Computed values

| Crystal | Case | Functional | Remark | Result |
|---|---|---|---|---|
| bare Rh(111) surface | ordered monolayer of the amine C12H27N (R-NH2 → RNH2*, R = dodecyl) | rev-vdW-DF2 | not checked against measurements; a small difference, which magnifies errors | ΔE per added molecule (4.02 → 4.60 molecules/nm², ΔE < 0 favorable) -1.0 eV; ΔE per added molecule (4.60 → 5.36 molecules/nm², ΔE < 0 favorable) -1.4 eV |
| gas-phase reaction BMe2(SiH3) → BMe(SiH3) + Me | - | a collision-limit estimate on r2SCAN-D4//PBE0-D3(BJ) | not checked against measurements | common logarithm of an upper bound on the high-pressure-limit rate constant in s⁻¹ at 200 °C -24.0; common logarithm of an upper bound on the high-pressure-limit rate constant in s⁻¹ at 300 °C -16.5; common logarithm of an upper bound on the high-pressure-limit rate constant in s⁻¹ at 400 °C -11.3 |